First-principles data

Nb$_2$TiC$_2$ in C2/c / DFT (r2SCAN) / minimum Ti–C interatomic distance 2.11 Å / minimum Nb–C interatomic distance 2.13 Å